Simulation summary

## an isolated pair of neutral Cd and Os atoms, lowest electronic state found, head-on collision, by centre-of-mass energy
scalar-relativistic MP2 results
remark: not checked against measurements; lacks spin-orbit coupling, which matters here
classical turning point at 1 eV: 2.207 angstrom
classical turning point at 3 eV: 2.037 angstrom
classical turning point at 10 eV: 1.791 angstrom
classical turning point at 30 eV: 1.521 angstrom
classical turning point at 100 eV: 1.232 angstrom